Computed values

* hexagonal TlPa3O8 in No. 194, (0001) surface: r²SCAN+rVV10 (remark: may be polar) surface energy σ 1.5 J/m2
* Ba2Sb in I4/mmm, (110) surface: PBEsol (remark: perhaps lowered by a distortion) surface energy σ 0.4 J/m2
* trigonal CsTh2Te3 in No. 164, (0001) surface: PBEsol surface energy σ 0.3 J/m2
* tetragonal CaTh2Ge2 in No. 127, (201) surface: r2SCAN surface energy σ 1.1 J/m2
* Tb5Ag2Sb in I4/mcm, (001) surface: r²SCAN+rVV10 surface energy σ 1.1 J/m2
* triclinic IrTa7Nb7ReO40 in No. 1, (100) surface: r2SCAN (remark: may be polar) surface energy σ 0.8 J/m2
* hexagonal LaNi2Zn3 in No. 191, (30-31) surface, spin-restricted: r2SCAN surface energy σ 1.3 J/m2
* tetragonal rutile SnO2, (210) surface: r2SCAN surface energy σ 1.6 J/m2
* tetragonal ZnAu2SiS4 in No. 112, (314) surface: r²SCAN+rVV10 (remark: perhaps lowered by a distortion) surface energy σ 0.4 J/m2
* orthorhombic BaAc2GeSe2 in No. 59, (001) surface: r²SCAN+rVV10 surface energy σ 0.7 J/m2
* Ti5Ga2 in Imma, (100) surface: PBEsol surface energy σ 2.0 J/m2
* As15Te2S16Br15 in P1, (001) surface: r²SCAN+rVV10 (remark: may be polar) surface energy σ 0.3 J/m2
* K2GaAlSe4 in I-42m, (110) surface: r2SCAN (remark: may be polar) surface energy σ 1.0 J/m2
* OsGe2 in C2/m, (20-1) surface: r²SCAN+rVV10 surface energy σ 1.5 J/m2
* trigonal CaZr2N3 in No. 164, (0001) surface: r2SCAN surface energy σ 1.8 J/m2
* rhombohedral InAs3O9 in No. 166, (10-11) surface: r²SCAN+rVV10 surface energy σ 1.0 J/m2
* Ac2O3 in P21/m, (10-1) surface: r²SCAN+rVV10 surface energy σ 0.9 J/m2
* Mg11Zn4InS16 in I4/mmm, (310) surface: r2SCAN surface energy σ 0.5 J/m2
* BeAl2SnN4 in Pmn21, (010) surface: r2SCAN surface energy σ 1.8 J/m2
* cubic Ba2Sr2As3 in No. 199, (100) surface: r2SCAN surface energy σ 0.4 J/m2
* SbTe5 in P2/m, (102) surface: r²SCAN+rVV10 (remark: perhaps lowered by a distortion) surface energy σ 0.3 J/m2
* hexagonal NaY2S3 in No. 194, (0001) surface: r2SCAN surface energy σ 0.5 J/m2
* trigonal Zr9O2N4 in No. 165, (11-26) surface: r2SCAN surface energy σ 2.1 J/m2
* orthorhombic Na3O(OH) in No. 62, (100) surface: r2SCAN surface energy σ 0.5 J/m2